| compound | space group | case | theory | density of states within about 0.4 eV of the Fermi energy [states/eV per atom] |
|---|---|---|---|---|
| tau4-FeAl₃Si₂ | Pbcn, no. 60 | gallium at the aluminum position (GaAl) (10-fold site), 1 in 12 | DFT (PBEsol) | 0.266 |